## Ti8CrGa2 in Immm
r2SCAN meta-GGA results
mean Bader atomic volume of titanium: 13.7 Å^3
mean Bader atomic volume of chromium: 21.6 Å^3
mean Bader atomic volume of gallium: 24.4 Å^3

## La3Au4Ge4 in C2/m
r2SCAN meta-GGA results
mean Bader atomic volume of lanthanum: 22.6 Å^3
mean Bader atomic volume of gold: 24.8 Å^3
mean Bader atomic volume of germanium: 20.6 Å^3

## TiIrAl3 in Pm-3m
r2SCAN meta-GGA results
mean Bader atomic volume of titanium: 11.8 Å^3
mean Bader atomic volume of iridium: 35.9 Å^3
mean Bader atomic volume of aluminum: 9.7 Å^3

## Hf4Mn7Ge6 in Im-3m
r2SCAN meta-GGA results
mean Bader atomic volume of hafnium: 14.4 Å^3
mean Bader atomic volume of manganese: 13.1 Å^3
mean Bader atomic volume of germanium: 19.0 Å^3

## Ta2NiRu5B2 in P4/mbm
r2SCAN meta-GGA results
mean Bader atomic volume of tantalum: 12.6 Å^3
mean Bader atomic volume of nickel: 10.8 Å^3
mean Bader atomic volume of ruthenium: 15.0 Å^3
mean Bader atomic volume of boron: 7.1 Å^3

## La2RhIn8 in P4/mmm
r2SCAN meta-GGA results
mean Bader atomic volume of lanthanum: 23.3 Å^3
mean Bader atomic volume of rhodium: 22.1 Å^3
mean Bader atomic volume of indium: 26.1 Å^3

## CaV2Ga4 in I4/mmm
r2SCAN meta-GGA results
mean Bader atomic volume of calcium: 12.8 Å^3
mean Bader atomic volume of vanadium: 13.1 Å^3
mean Bader atomic volume of gallium: 19.7 Å^3

## CsEuTe3O8 in P-1
r2SCAN meta-GGA results
mean Bader atomic volume of cesium: 37.0 Å^3
mean Bader atomic volume of europium: 15.6 Å^3
mean Bader atomic volume of tellurium: 17.6 Å^3
mean Bader atomic volume of oxygen: 16.3 Å^3

## Ti6PtZn in Pm-3
r2SCAN meta-GGA results
mean Bader atomic volume of titanium: 13.0 Å^3
mean Bader atomic volume of platinum: 28.0 Å^3
mean Bader atomic volume of zinc: 21.6 Å^3

## Ba5Gd8Zn4O21 in I4/m
r2SCAN meta-GGA results
mean Bader atomic volume of barium: 23.5 Å^3
mean Bader atomic volume of gadolinium: 14.1 Å^3
mean Bader atomic volume of zinc: 9.6 Å^3
mean Bader atomic volume of oxygen: 13.7 Å^3

## Sr2Ca(AsO4)2 in R-3m
r2SCAN meta-GGA results
mean Bader atomic volume of strontium: 15.9 Å^3
mean Bader atomic volume of calcium: 13.0 Å^3
mean Bader atomic volume of arsenic: 7.3 Å^3
mean Bader atomic volume of oxygen: 14.6 Å^3

## Zr4NiZn in I422
r2SCAN meta-GGA results
mean Bader atomic volume of zirconium: 19.2 Å^3
mean Bader atomic volume of nickel: 19.1 Å^3
mean Bader atomic volume of zinc: 18.9 Å^3

## GdCrF6 in R-3
r2SCAN+U results
mean Bader atomic volume of gadolinium: 15.0 Å^3
mean Bader atomic volume of chromium: 7.4 Å^3
mean Bader atomic volume of fluorine: 16.1 Å^3

## Ge3N4 in I-43d
r2SCAN meta-GGA results
mean Bader atomic volume of germanium: 8.4 Å^3
mean Bader atomic volume of nitrogen: 13.4 Å^3

## Ti3Ni2Cu in Cmmm
r2SCAN meta-GGA results
mean Bader atomic volume of titanium: 10.6 Å^3
mean Bader atomic volume of nickel: 17.2 Å^3
mean Bader atomic volume of copper: 16.2 Å^3

## Pd9AuSb2 in P4/mmm
r2SCAN meta-GGA results
mean Bader atomic volume of palladium: 15.6 Å^3
mean Bader atomic volume of gold: 17.8 Å^3
mean Bader atomic volume of antimony: 16.8 Å^3

## CrN2Se2 in C2/m
r2SCAN+rVV10 results
mean Bader atomic volume of chromium: 9.9 Å^3
mean Bader atomic volume of nitrogen: 17.4 Å^3
mean Bader atomic volume of selenium: 28.0 Å^3

## C3H5N5O in P21/c
r2SCAN+rVV10 results
mean Bader atomic volume of carbon: 5.0 Å^3
mean Bader atomic volume of hydrogen: 2.5 Å^3
mean Bader atomic volume of oxygen: 16.0 Å^3
mean Bader atomic volume of nitrogen: 16.2 Å^3

## MnIn2AlS6 in C2/c
r2SCAN meta-GGA results
mean Bader atomic volume of manganese: 10.6 Å^3
mean Bader atomic volume of indium: 18.4 Å^3
mean Bader atomic volume of aluminum: 4.7 Å^3
mean Bader atomic volume of sulfur: 26.7 Å^3

## Hf3NbZn2 in P4/mmm
r2SCAN meta-GGA results
mean Bader atomic volume of hafnium: 17.2 Å^3
mean Bader atomic volume of niobium: 21.3 Å^3
mean Bader atomic volume of zinc: 19.4 Å^3

## CuMgMn3O8 in C2/m
r2SCAN+U results
mean Bader atomic volume of copper: 9.9 Å^3
mean Bader atomic volume of magnesium: 4.5 Å^3
mean Bader atomic volume of manganese: 6.8 Å^3
mean Bader atomic volume of oxygen: 13.5 Å^3

## Ca2CuAu in P21/m
r2SCAN meta-GGA results
mean Bader atomic volume of calcium: 15.5 Å^3
mean Bader atomic volume of copper: 29.2 Å^3
mean Bader atomic volume of gold: 37.7 Å^3

## La3Co2Ga2 in Immm
r2SCAN meta-GGA results
mean Bader atomic volume of lanthanum: 25.4 Å^3
mean Bader atomic volume of cobalt: 19.5 Å^3
mean Bader atomic volume of gallium: 26.7 Å^3

## Cs8HI4Br3 in R-3m
r2SCAN+rVV10 results
mean Bader atomic volume of cesium: 42.3 Å^3
mean Bader atomic volume of hydrogen: 29.3 Å^3
mean Bader atomic volume of iodine: 63.0 Å^3
mean Bader atomic volume of bromine: 48.4 Å^3

## Sc2Cu4Be3 in Fmmm
r2SCAN meta-GGA results
mean Bader atomic volume of scandium: 10.6 Å^3
mean Bader atomic volume of copper: 17.6 Å^3
mean Bader atomic volume of beryllium: 7.0 Å^3

## Ti5Au2Al in I4/mmm
r2SCAN meta-GGA results
mean Bader atomic volume of titanium: 13.6 Å^3
mean Bader atomic volume of gold: 22.5 Å^3
mean Bader atomic volume of aluminum: 21.3 Å^3

## Sc(SH)S in Cmc21
r2SCAN+rVV10 results
mean Bader atomic volume of scandium: 10.1 Å^3
mean Bader atomic volume of hydrogen: 6.9 Å^3
mean Bader atomic volume of sulfur: 30.3 Å^3

## CoSbP in Pbca
r2SCAN meta-GGA results
mean Bader atomic volume of cobalt: 11.4 Å^3
mean Bader atomic volume of antimony: 20.6 Å^3
mean Bader atomic volume of phosphorus: 16.5 Å^3

## Fe2Pt3Ag in P4/mmm
r2SCAN meta-GGA results
mean Bader atomic volume of iron: 9.8 Å^3
mean Bader atomic volume of platinum: 17.9 Å^3
mean Bader atomic volume of silver: 14.9 Å^3

## C30H26Cu3N4O10 in P-1
r2SCAN+rVV10 results
mean Bader atomic volume of nitrogen: 11.5 Å^3
mean Bader atomic volume of hydrogen: 6.1 Å^3
mean Bader atomic volume of copper: 10.1 Å^3
mean Bader atomic volume of carbon: 9.8 Å^3
mean Bader atomic volume of oxygen: 14.1 Å^3

## Tl5GaS4 in Pmmn
r2SCAN+rVV10 results
mean Bader atomic volume of thallium: 31.5 Å^3
mean Bader atomic volume of gallium: 12.1 Å^3
mean Bader atomic volume of sulfur: 29.7 Å^3

## ZrTi4Fe5 in P4/mmm
r2SCAN meta-GGA results
mean Bader atomic volume of zirconium: 14.3 Å^3
mean Bader atomic volume of titanium: 10.4 Å^3
mean Bader atomic volume of iron: 17.2 Å^3